{"compound": "bare Mo(110) surface", "system": "surface Mo atom (bonded to H and 10 Mo, and to C and Hf of the adsorbate; 0.2 Å above the adsorbate-free surface's top heavy atom) beside reacted Hf(MeCp)2Me(OMe) (rearranged), adsorbed at a surface density of 0.65 × 10¹⁴ per cm²", "method": "r2SCAN+rVV10", "remark": "other products may be lower", "bond length Mo-H [Å]": 1.84, "shortest bond length Mo-Mo [Å]": 2.67, "longest bond length Mo-Mo [Å]": 3.23, "bond length Mo-C (to the adsorbate) [Å]": 2.39, "bond length Mo-Hf (to the adsorbate) [Å]": 2.91}